Calculated properties

reaction Ru(CH3)Cp(CO)2* → Ru(CH3)(CO)2* + (Cp)* on Ru(0001) precovered with 6.3 CH3 per nm², 1.59 nm² cell
functional: harmonic transition-state theory on RPBE//rev-vdW-DF2
remark: the layer rearranges into a higher form than its reference, and a lower one may exist; the search may have missed a lower arrangement of the layer; a lower path may have been missed; only an estimate, as no saddle converged; may be too fast, as any rise to the separated fragments isn't counted
log10 of the reactive sticking coefficient at 300 °C, neglecting site blocking by the layer: -37.2

reaction Mo(CH2CHCH2)Cp(CO)2* → MoCp(CO)2* + CH2CHCH2* on Mo(321) precovered with 6.6 CO per nm², 1.67 nm² cell
functional: harmonic transition-state theory on optB88-vdW//rev-vdW-DF2
remark: the same calculation in rev-vdW-DF2 missed its lab check on clean surfaces' barriers; the barrier may be far too high, as the path may not begin at the reactant's lowest pose; any barrier to entering the layer is left out; the saddle is mainly another motion than the bond's breaking; may be too fast, as any rise to the separated fragments isn't counted
log10 of the reactive sticking coefficient at 300 °C, neglecting site blocking by the layer: 0.0